Computed values

Task: estimate the r2SCAN+rVV10 result for Ba$_2$PdSb$_2$ in C2/m.
Answer: elastic constant C$_{44}$ 23.5 GPa, elastic constant C$_{55}$ 24.9 GPa, elastic constant C$_{66}$ 15.9 GPa, elastic constant C$_{15}$ -5.5 GPa, elastic constant C$_{25}$ -0.1 GPa and elastic constant C$_{35}$ -5.3 GPa

Task: estimate the DFT (r2SCAN) result for barium gallate in P6$_3$.
Answer: barium 5p occupation number per atom 5.9, band center ε_5p − E$_{VBM}$ of occupied Ba states -10.11 eV, gallium 4s occupation number per atom 0.5, band center ε_4s − E$_{VBM}$ of occupied Ga states -5.02 eV, gallium 4p occupation number per atom 0.8 and band center ε_4p − E$_{VBM}$ of occupied Ga states -2.85 eV

Task: estimate the DFT (r2SCAN) result for Cu$_4$GaNi$_4$ in I4/mmm.
Answer: absolute value of eQV_zz/h at the copper nucleus 11.1 MHz, highest nuclear quadrupole resonance frequency of copper 5.98 MHz, electric field gradient V$_{zz}$ at Ga 2.74 ×10²¹ V/m², EFG asymmetry (Ga) 0.00, absolute value of eQV_zz/h at the gallium nucleus 11.3 MHz and highest nuclear quadrupole resonance frequency of gallium 5.67 MHz

Task: estimate the DFT (r2SCAN) result for Al$_2$GeLa$_2$ in Cmcm.
Answer: elastic constant C$_{44}$ 44.1 GPa, elastic constant C$_{55}$ 64.2 GPa and elastic constant C$_{66}$ 43.9 GPa